First-principles data

At the HSE06 hybrid DFT level, Cl on the O site in monoclinic zirconium dioxide (space group P2_1/c) (charge 0, spin 1/2, on the O site with 3 Zr at a mean 2.09 Å, about C1 symmetry, nucleus: Zr with 7 O at 2.06 to 2.28 Å, 3.12 Å from the atom with the most spin) (remark: hardly checked against measurements for such a metal; the orbital term is left out, and may be large; the isotropic part lacks core polarization) shows an axial ⁹¹Zr hyperfine coupling b (A∥ = a + 2b) of -6.57 MHz.

According to r2SCAN on HSE06 geometries, Cu on the Hf site in HZO (space group Pc) (polar orthorhombic phase, Hf and Zr in alternate (001) planes, charge +1, spin 2, about C1 symmetry, nucleus: Zr with 7 O at 2.04 to 2.30 Å, 3.62 Å from the atom with the most spin) (remark: hardly checked against measurements for such a metal; this charge is never the stable one; a lower, rearranged state exists; the isotropic part lacks core polarization; in a test radical the isotropic part was over 25% off the all-electron value) has an axial ⁹¹Zr hyperfine coupling b (A∥ = a + 2b) of -0.72 MHz.